{"compound": "TiNb5C4", "space_group": "No. 12", "method": "DFT-r2SCAN", "incompressibility [GPa]": 235}
{"compound": "Y3TlN", "space_group": "No. 221", "method": "DFT-r2SCAN", "incompressibility [GPa]": 93}
{"compound": "Sc4Ni2In5", "space_group": "Pbam", "method": "DFT-r2SCAN", "incompressibility [GPa]": 79}
{"compound": "Ru6Al5Ge", "space_group": "No. 65", "method": "r2SCAN+rVV10", "incompressibility [GPa]": 232}
{"compound": "tsumoite (BiTe)", "method": "r2SCAN+D4", "incompressibility [GPa]": 29}
{"compound": "Zr3O3N2", "space_group": "No. 63", "method": "DFT-r2SCAN", "incompressibility [GPa]": 184}
{"compound": "GdZnAlGe2", "space_group": "No. 156", "method": "r2SCAN+rVV10", "incompressibility [GPa]": 80}
{"compound": "Ta2MnAl3", "space_group": "No. 166", "method": "DFT-r2SCAN", "incompressibility [GPa]": 161}
{"compound": "HfZr2N4", "space_group": "No. 62", "method": "DFT-r2SCAN", "incompressibility [GPa]": 240}
{"compound": "GdPdAl", "space_group": "Pnma", "method": "DFT-r2SCAN", "incompressibility [GPa]": 99}
{"compound": "TiTaOs2", "space_group": "Fm-3m", "method": "r2SCAN+rVV10", "incompressibility [GPa]": 292}
{"compound": "LiLuW2O8", "space_group": "No. 13", "method": "DFT-r2SCAN", "incompressibility [GPa]": 104}
{"compound": "PbSnTe2", "space_group": "No. 123", "method": "DFT-r2SCAN", "incompressibility [GPa]": 43}
{"compound": "Nb2Be", "space_group": "No. 140", "method": "DFT-r2SCAN", "incompressibility [GPa]": 171}
{"compound": "CaPtGa3", "space_group": "No. 107", "method": "DFT-r2SCAN", "incompressibility [GPa]": 83}
{"compound": "Na2Gd2Sb2Se9", "space_group": "No. 12", "method": "r2SCAN+rVV10", "incompressibility [GPa]": 34}
{"compound": "La2Pt3ZnSi4", "space_group": "No. 115", "method": "DFT-r2SCAN", "incompressibility [GPa]": 139}
{"compound": "SrNiSn3", "space_group": "No. 107", "method": "DFT-PBEsol", "incompressibility [GPa]": 66}
{"compound": "Mg3Au6In", "space_group": "P21/m", "method": "DFT-PBEsol", "incompressibility [GPa]": 108}
{"compound": "ordered Mg0.25Zn0.75S", "space_group": "No. 215", "method": "r2SCAN+rVV10", "incompressibility [GPa]": 75}
{"compound": "TiCo4Al3", "space_group": "No. 139", "method": "DFT-r2SCAN", "incompressibility [GPa]": 176}
{"compound": "ZrNi2Si3", "space_group": "No. 139", "method": "DFT-r2SCAN", "incompressibility [GPa]": 173}
{"compound": "Ti5As3", "space_group": "No. 62", "method": "DFT-r2SCAN", "incompressibility [GPa]": 144}
{"compound": "Ta6O", "space_group": "No. 12", "method": "DFT-r2SCAN", "incompressibility [GPa]": 231}
{"compound": "Y5AsSe4", "space_group": "No. 71", "method": "DFT-r2SCAN", "incompressibility [GPa]": 84}
{"compound": "MgTaIr2", "space_group": "No. 139", "method": "DFT-r2SCAN", "incompressibility [GPa]": 241}
{"compound": "LiWRu2", "space_group": "No. 225", "method": "DFT-r2SCAN", "incompressibility [GPa]": 239}
{"compound": "Cu6MgS6", "space_group": "R-3m", "method": "DFT-r2SCAN", "incompressibility [GPa]": 81}
{"compound": "PrBeN", "space_group": "No. 63", "method": "r2SCAN+rVV10", "incompressibility [GPa]": 112}
{"compound": "K2AuHg", "space_group": "No. 11", "method": "DFT-r2SCAN", "incompressibility [GPa]": 16}
{"compound": "SbSiTe3", "space_group": "R-3", "method": "r2SCAN+D4", "incompressibility [GPa]": 23}
{"compound": "Ti5Bi", "space_group": "No. 65", "method": "r2SCAN+rVV10", "incompressibility [GPa]": 104}